Simulation summary

Within DFT-r2SCAN, InGa7P7As (space group Cm) is found to have a unit-cell parameter a of 7.821 Å, a unit cell dimension b of 15.65 Å and a lattice parameter c of 5.535 Å.
Within DFT-PBEsol, a slab model of the (110) surface of Ir$_{8}$V (approx. thickness: 11 Å, orientation: {100} (parent cubic basis)) is found to have a unit-cell parameter a of 3.811 Å, a unit cell dimension b of 11.45 Å, an avg. NN distance r$_{NN}$ of 2.612 Å and a vertical height h between the lowest and highest atoms of 9.326 Å.
Within DFT-r2SCAN, Zn$_{2}$HgCd$_{3}$Se$_{6}$ (space group Cm) is found to have a unit-cell parameter a of 15.60 Å, a unit cell dimension b of 4.214 Å and a lattice parameter c of 10.16 Å.
SnInAu$_{4}$Sb$_{2}$ (space group I4/mmm) was studied in DFT-r2SCAN, where its unit-cell parameter a equals 5.676 Å and its lattice parameter c equals 11.47 Å.
Al substituting for Pt in MoPtNi2 (space group Pnma) (1 in 8) was studied in DFT-r2SCAN, where its unit-cell parameter a equals 9.247 Å, its unit cell dimension b equals 4.306 Å, its lattice parameter c equals 5.143 Å, its mean distance between the dopant and its 12 nearest neighbours equals 2.613 Å and its ΔV$_{atom}$/V$_{atom}$ equals -0.204 %.
Within DFT-r2SCAN, a Re atom occupying a Ga lattice site (Re$_{Ga}$) in wurtzite gallium(III) nitride (1-in-18 replacement) is found to have a unit-cell parameter a of 3.201 Å, a lattice parameter c of 5.190 Å, a mean distance between the dopant and its 4 nearest neighbours of 2.025 Å and a ΔV$_{atom}$/V$_{atom}$ of 1.238 %.
Within DFT-r2SCAN, an As atom occupying a Si lattice site (As$_{Si}$) in monoclinic Pt$_{3}$Si (1-in-8 replacement) is found to have a unit-cell parameter a of 7.710 Å, a unit cell dimension b of 7.868 Å, a lattice parameter c of 5.401 Å, a mean distance between the dopant and its 6 nearest neighbours of 2.477 Å and a ΔV$_{atom}$/V$_{atom}$ of 0.880 %.
Within DFT-r2SCAN, a Sb atom occupying a Bi lattice site (Sb$_{Bi}$) in BiBaLi (space group P6$_{3}$/mmc) (1-in-8 replacement) is found to have a unit-cell parameter a of 5.000 Å, a lattice parameter c of 9.266 Å, a mean distance between the dopant and its 3 nearest neighbours of 2.850 Å and a ΔV$_{atom}$/V$_{atom}$ of -0.549 %.
Within DFT-r2SCAN, Fe substituting for Ge in Ni2GeO4 (space group Fd-3m) (1 in 4) is found to have a unit-cell parameter a of 8.228 Å, a mean distance between the dopant and its 4 nearest neighbours of 1.881 Å and a ΔV$_{atom}$/V$_{atom}$ of 0.217 %.
Within DFT-HSE06, Pb$_{6}$S$_{2}$Se$_{3}$Te (space group P$\bar{3}$m1) is found to have a unit-cell parameter a of 4.355 Å and a lattice parameter c of 21.35 Å.
A Mo atom occupying a Ta lattice site (Mo$_{Ta}$) in tantalum(V) oxide (space group Cmmm) (12.5% Mo substitution) was studied in DFT-r2SCAN, where its unit-cell parameter a equals 3.849 Å, its unit cell dimension b equals 12.91 Å and its lattice parameter c equals 3.888 Å.
Within r²SCAN+D3(BJ), Sn$_{2}$TiZr$_{2}$Se$_{10}$ (space group C2/m) is found to have a unit-cell parameter a of 23.34 Å, a unit cell dimension b of 3.756 Å and a lattice parameter c of 8.919 Å.